First-principles data

the N impurity in a Σ5(001) twist boundary of FCC Rh (interstitial segregant, 2.77 atoms/nm² of boundary) was studied in r2SCAN, where its nearest-neighbor N-Rh distance (shortest) equals 1.93 Å, its Bader charge on the nitrogen solute equals -0.87 e and its expansion normal to the boundary relative to the clean boundary equals 0.16 Å.